Simulation summary

[r²SCAN] 4H-SiC (P63mc), Mg on Si's site next to S on C's site, 4H polytype, charge 0, C3v symmetry, local vibrational mode: the 3rd highest of 3, mostly of atoms other than the defect's Mg, in a phonon gap: mode KE fraction on one C at 2.02 Å from defect Mg (max. of 3 values) = 0.19, 2nd largest fractional contribution to the mode kinetic energy among the 3 C neighbours 2.02 Å away from the Mg of the defect = 0.18, squared amplitude of the normalised mass-weighted eigenvector on a C atom 2.02 Å from the defect Mg, 3rd largest of 3 such values = 0.18, kinetic energy distribution (KED) fraction for one carbon atom 2.60 Å from the defect's magnesium = 0.16, fractional contribution to the mode kinetic energy from a Si atom in the neighbourhood of the defect = 0.02
[r2SCAN ΔSCF on HSE06 geometries] HfO2/SiO2/strained-Si0.75Ge0.25(001) stack (Si in-plane lattice parameter), Ge atom (bonded to 3 Si at 2.41 to 2.44 Å; 2.0 Å from the defect's centre; 7.5 Å into the Si0.75Ge0.25 from the Si0.75Ge0.25/SiO2 interface at the channel's lower face) at a Si vacancy (charge -2; 7.3 Å into the Si0.75Ge0.25 from the Si0.75Ge0.25/SiO2 interface at the channel's upper face) in a stack (remark: atoms' shifts narrowly missed their lab check; one small model of the interface; the alloy is an ordered stand-in; an unsure alignment; not converged with the cell's size): shift in the germanium 2p core-electron binding energy from its mean inside the pristine Si0.75Ge0.25 = -1.33 eV
[optB88-vdW//rev-vdW-DF2] SiHI2 adsorbed on the CH3-precovered Si-terminated NbSi2(10-12) surface (7.8 CH3/nm²), slab area 1.53 × 10⁻¹⁴ cm² per cell (remark: the same calculation in rev-vdW-DF2 missed its lab check on clean surfaces; the surface itself rearranges; the layer rearranges into a higher form than its reference, and a lower one may exist; an adsorbate has partly split; may include a further rebuilding of the surface): ΔE_form with HI, SiH4 and H2 gases as the energy reference = -1.57 eV
[rev-vdW-DF2] RuF5 on CH3/Ru(0001) at a precoverage of 5.9 CH3/nm², slab area 1.02 × 10⁻¹⁴ cm² per cell (remark: this method missed its lab check on clean surfaces): chemisorption or physisorption energy (negative if bound) = -4.33 eV, adsorption energy difference from the bare surface (positive if weaker) = 0.10 eV
[r2SCAN+rVV10] pristine Ir(111), band of the antisymmetric N-C stretch of CH3 bonded to N (mixed with the rock of CH3 bonded to N; the higher in wavenumber of 2 such; one mode per cell) at the reacting site after the step SiMe3* → SiMe2* + Me* (earlier: SiMe3(NMe2) dissociates at its bond to NMe2), computational cell 1.0 nm² in area (remark: such values missed their lab check in r2SCAN+rVV10; the product may have lower forms): harmonic frequency = 1136 cm-1
[DD-PBE0] nitrogen substituting for oxygen in amorphous indium gallium zinc oxide (In:Ga:Zn = 5:1:3), O site, d(Zn–O) = 1.91, 1.99 Å and d(In–O) = 2.25 Å in the defect-free cell (remark: a learned potential made the glass; not checked against measurements, and a related check on crystals missed; a single hole may be bound too weakly; one site in one model): (+1/0) level's depth below the conduction band minimum = 0.26 eV
[rev-vdW-DF2] reaction Cu(CH3C(O)CHC(CH2)O)(P(CH3)3)* → Cu(P(CH3)3)* + CH3C(O)CHC(CH2)O* on Al/Cu-terminated θ-CuAl2(101) (remark: this method missed its lab check; the saddle has no imaginary mode on a rigid slab; DFT didn't follow the whole path; an earlier saddle may be higher): reaction barrier measured from the adsorbed reactant = 0.44 eV
[r²SCAN] ZrSiO4 (No. 141), oxygen–zirconium divacancy (VO–VZr), net charge 0 e (remark: such values missed their lab check): initial-state ΔBE(O 1s) vs. defect-free crystal (single atom at r = 3.0 Å from defect center) = 2.42 eV, initial-state O 1s ΔBE referenced to the defect-free host (1 atom, distance to defect center 3.3 Å, algebraic minimum over 2 nonequivalent sites at that distance) = -1.20 eV, O 1s BE(defective) − BE(pristine), initial state only, 2-atom mean for the higher-valued of 2 kinds of site at 3.3 Å from the defect centre = 0.05 eV, initial-state ΔBE(Si 2p) vs. defect-free crystal (single atom at r = 3.3 Å from defect center) = 0.27 eV, average change in oxygen 1s binding energy from its perfect-crystal value for 2 atoms 3.4 Å from the defect center (initial-state approximation) = -0.06 eV, initial-state ΔBE(Si 2p) vs. defect-free crystal (single atom at r = 3.5 Å from defect center) = 0.51 eV